Simulation summary

Crystal & Symmetry & System & Method & Remark & Result \\
\hline
cluster of 2 Nb atoms on the bare GaAs(110) surface & - & - & r2SCAN+rVV10 & this method missed its lab check; reactions weren't searched for, so a lower one may exist & energy difference E(surface bonds broken) − E(lowest intact form) -0.36 eV \\
SiO₂(101) (α-cristobalite, 4.9 single silanols/nm²) & - & band of the O-H stretch of OH bonded to Si (one mode per cell) at the reacting site before the step O-SiMe3* + BCl3 → O-BCl2* + SiMe3Cl (earlier: SiMe3(NMe2) binds at O-H and loses NMe2 as HNMe2), cell area 1.6 nm² & rev-vdW-DF2 & not checked against measurements & IR intensity per cell with the field normal to the surface 28 km/mol \\
amorphous oxide of In and Zn in the atomic ratio 5:1 & - & O atom (of a hydroxyl; neighbours In at 2.24 Å (which has 6 O), In at 2.37 Å (6 O), In at 2.46 Å (6 O); H at 0.971 Å; 0.97 Å from the defect) at interstitial H (charge +1; as a hydroxyl; nearest metals In at 2.7 Å, Zn at 2.7 Å, In at 2.8 Å, In at 2.9 Å and In at 3.2 Å), 1 eV broadening applied, energy calibrant: measured ZnO peak & r2SCAN with half a core hole & not checked against measurements; a learned potential made the glass; includes a lasting rearrangement of the glass & O K-edge σ_abs at peak 1 of 2 1.27 Mb; cross section at the 2nd of 2 maxima in the O K-edge NEXAFS 1.20 Mb \\
Ru (ruthenium metal) & P6₃/mmc & randomly distributed Cu_Ru substitutional defects, N_defects/N_sites = 6.2/100 & GGA-PBEsol & - & d_min(Cu–Cu) 2.59 Å; shortest Cu–Ru distance 2.59 Å; d_min(Ru–Ru) 2.57 Å \\
WSi2 & I4/mmm & Nb migration by the interstitial mechanism & r²SCAN & not checked against measurements & activation energy for migration within the (001) plane 1.96 eV; upper bound on the barrier to 3D long-range migration, E_m 3.99 eV; ΔE (true interstitial − most stable form, on a host atom's site) 0.59 eV; interstitial migration energy E_m along a path that never takes a substitutional site 1.37 eV \\
fluorinated (10-10) facet of wurtzite-phase ZnO carrying 11.9 F per square nanometre & - & ligand transfer F* + Zn(C2H5)2 → C2H5* + ZnF(C2H5), which hands C2H5 to a top Zn atom (originally bonded to 4 F and 1 O), 1.34 nm² surface cell & RPBE//r2SCAN+rVV10 & r2SCAN+rVV10 missed its lab check on barriers; its electronic state is in doubt; other bonds change too; the saddle may be that of another motion; the surface is metastable, as it has a lower form & intrinsic activation energy (relative to the adsorbed reactant) 0.30 eV \\
F₂ adsorbed on hydroxylated β-Ga₂O₃(010) with 5.8 terminal OH and 5.8 bridging OH per nm² & - & undissociated, 0.73 molecules/nm² & rev-vdW-DF2//r2SCAN+rVV10 & not checked against measurements; partly dissociated, with a bond stretched by over 18%; at best metastable, as a reacted form is lower in r2SCAN+rVV10 & E_ads (negative for stable adsorption) -0.68 eV \\
K at an Ta site in a-Ta₄N & - & arithmetic mean over sites & RPBE on r2SCAN geometries & not checked against measurements; a learned potential made the glass & substitutional formation energy referenced to bulk K and bulk Ta 5.32 eV \\
Al2O3 on Al0.25Ga0.75N(0001) & - & Ga atom (bonded to 3 N at 1.94 to 1.97 Å and 1 S at 2.27 Å; bonded to the added S; 1.5 Å into the Al0.25Ga0.75N from the interface at the N face (000-1) of Al0.25Ga0.75N) at an N dangling bond (backed by three Ga) with S in place of the N (charge 0; 0.5 Å into the Al0.25Ga0.75N from the interface at the N face (000-1) of Al0.25Ga0.75N) in a stack & PBEsol ΔSCF on HSE06 geometries & atoms' shifts narrowly missed their lab check; one small model of the interface; the glass has partly ordered & Ga 2p core-level shift (CLS) from the mean binding energy inside the Al₀.₂₅Ga₀.₇₅N in the absence of the defect 0.29 eV; Ga 2p ΔBE (initial-state part, ref. mean BE inside Al₀.₂₅Ga₀.₇₅N without the defect) 0.37 eV; Ga 2p final-state shift vs. the average peak position in the interior of the pristine Al₀.₂₅Ga₀.₇₅N -0.08 eV \\
5-cation-layer CeO₂(111) slab (fluorite, Fm-3m) in vacuum & - & surface loading of 3 NH₃ for every 51 Å² of each face & r2SCAN+rVV10 & not checked against measurements; some molecules are loosely bound and turn easily; sensitive to the arrangement of H; the k-mesh can miss a band edge & average bulk-based EA of the two surfaces 3.04 eV \\
monoclinic HfO2 & P21/c & Hg on Hf's site, charge -1, spin 1/2, about C1 symmetry, nucleus: Hf with 7 O at 2.05 to 2.26 Å, 2.08 Å from the atom with the most spin & HSE & the isotropic part lacks core polarization & ¹⁷⁷Hf principal hyperfine coupling constant (smallest in magnitude) -13.1 MHz; ¹⁷⁷Hf principal hyperfine coupling constant (middle by magnitude) -16.6 MHz; largest-magnitude principal value of the ¹⁷⁷Hf hyperfine tensor -17.1 MHz \\
bare W(110) & - & reaction Ti(NMe2)3* → Ti(NMe2)2* + NMe2* (further dissociation; following Ti(NMe2)4 → Ti(NMe2)3* + NMe2*; the grafted Ti is bonded to four W of the surface), 1.13 nm² cell & transition-state theory on RPBE//r2SCAN+rVV10 & not checked against measurements & base-10 logarithm of the barrier-crossing rate constant in s⁻¹ at 100 °C 9.3; base-10 logarithm of the barrier-crossing rate constant in s⁻¹ at 200 °C 10.1; base-10 logarithm of the barrier-crossing rate constant in s⁻¹ at 300 °C 10.6; base-10 logarithm of the barrier-crossing rate constant in s⁻¹ at 400 °C 10.9 \\
reaction CH2C* → CH2* + C* on Al-terminated D023-ZrAl3(110) & - & - & rev-vdW-DF2 & not checked against measurements & reaction energy with each species adsorbed separately 0.14 eV \\
ZnInGaO₄ (indium gallium zinc oxide) & R3m & Ce_Zn defect, ordered structure, charge state +2, phonon-carrier scattering neglected, defect concentration 1×10²⁰ cm⁻³, directionally averaged & HSE06 (partly with r2SCAN force constants) + T-matrix and Boltzmann transport & the same calculation in r2SCAN missed its lab check on dopants that give free carriers; the defect's scattering is probably a little low; the real, disordered material conducts heat much less well & lattice thermal conductivity κ_L at 300 K for a boundary mean free path of 20 nm 4.69 W/mK; lattice thermal conductivity κ_L at 300 K for a boundary mean free path of 100 nm 7.11 W/mK; lattice thermal conductivity κ_L at 300 K for a boundary mean free path of 1000 nm 10.4 W/mK \\
free-standing θ-Al₂O₃(-201) slab (C2/m) with 6 cation layers & - & 2×1 slab supercell, top and bottom each binding 4 H₂O per 41 Å² cell, (hkl) in the 11.8 × 2.9 × 5.6 Å setting & r2SCAN on r2SCAN+rVV10 geometries & not checked against measurements & excess energy over the bulk corundum-type α phase (space group R-3c) and isolated H₂O at 0 K -123.4 meV per cation; energy of the bulk phase the film was cut from, relative to α (corundum, R-3c) 54.6 meV per cation \\
the product complex of the gas-phase ligand exchange GeH2(CH3)2 + Al(CH3)3 → GeH(CH3)3 + AlH(CH3)2 & - & singlet & ωB97X-D3(BJ) & - & scissile Ge–H bond distance 3.09 Å; Ge–H Mayer BO (bond cleaved in the reaction) 0.02; scissile Al–C bond distance 3.70 Å; Al–C Mayer BO (bond cleaved in the reaction) 0.00; distance between the Ge and C atoms that become bonded in the reaction 1.94 Å; Ge–C Mayer BO (bond made in the reaction) 1.08 \\
amorphous oxide of In and Ga in the atomic ratio 2:1 & - & O atom (neighbours Ga at 1.89 Å (which has 4 O), In at 2.11 Å (5 O), In at 2.21 Å (6 O), In at 2.41 Å (6 O)), quenched structure 3, no defects, broadening of 1 eV, energy axis shifted so the ZnO peak matches experiment & r2SCAN with a full core hole & not checked against measurements; a learned potential made the glass & O K-edge σ_abs at peak 1 of 3 1.12 Mb; cross section at the 2nd of 3 maxima in the O K-edge NEXAFS 0.48 Mb; O K-edge XANES peak cross-section (peak 3 of 3) 0.97 Mb \\
NO on S's site in free-standing monolayer 1T-SnS2 & - & - & rev-vdW-DF2 & such values missed their lab check & (0/1-) defect level above the top of the valence band 1.12 eV; (0/1-) defect level below the bottom of the conduction band 0.36 eV; charge-state transition energy E(0/-1) on the absolute vacuum scale -5.82 eV \\
hydroxylated m-ZrO₂(-111) slab with 4.5 bridge-bonded OH per nm² of surface & - & S atom (bonded to H and C, and to Zr of the surface) of intact adsorbed PhSH, 0.75 nm⁻² coverage & r2SCAN on r2SCAN+rVV10 geometries & at best metastable, as a reacted form is lower & initial-state Bader charge of S (no core hole) 0.03 e; S Bader charge (core-hole state, incl. hole charge) -0.06 e; screening electrons gained by the adsorbate with the core hole (Bader count, which overstates charge transfer) 0.15 \\
clausthalite (lead(II) selenide) & - & K_Pb defect & HSE & - & nearest-neighbor K-Se distance (charge state -1) 3.18 Å; off-centre displacement of the K atom at charge -1 0.00 Å \\
amorphous oxide of Ga and Zn in the atomic ratio 1:1 & - & O atom (bonded to 2 Ga and 1 Zn; 3.18 Å from the defect) at an O vacancy (charge 0; the missing O was bonded to 2 Ga and 1 Zn; nearest metals Ga at 1.7 Å, Zn at 1.9 Å, Ga at 2.9 Å, Ga at 3.0 Å and Ga at 3.6 Å) & HSE06 on r2SCAN geometries & such values missed their lab check; a learned potential made the glass; includes a lasting rearrangement of the glass & ¹⁷O C_Q 4.66 MHz \\
(0001) face of beta-Si₃N₄ carrying 6.0 OH sites and 6.0 NH sites per nm² & - & band of the antisymmetric Si-N stretch of NH bonded to two Si (mixed with the Si-O stretch of OH bonded to Si; one mode per cell) at the reacting site before the step O-H* + HfCl4 → O-HfCl3* + HCl, cell area 1.5 nm² & r2SCAN+rVV10 & not checked against measurements & IR intensity per cell with the field normal to the surface 36 km/mol \\
near-interfacial O_i defect in an a-HfO₂/a-Al₂O₃ stack & - & host: amorphous Al₂O₃, depth from interface 2: 0.3 Å, coordination at charge 0: 2 Al + 1 Hf, at charge -2: 2 Al + 1 Hf & HISS & one site in one model; includes a wider rearrangement of the stack; the defect moves or rebonds away from this site; not converged with the cell's size; the same calculation in HSE06 missed its lab check & Hubbard U of the defect level, U_eff, with q = -1 as the middle charge state -1.47 eV \\
zinc-blende Si₀.₅Ge₀.₅ & - & Au_Si defect, an ordered alloy, charge +1, spin 1, about C1 symmetry, nucleus: Ge with 3 Si at 2.38 to 2.41 Å and 1 Au at 2.49 Å, 2.49 Å from the atom with the most spin & r2SCAN on HSE06 geometries & the ground state is unsure & Voronoi spin population of the atom 0.210 electrons \\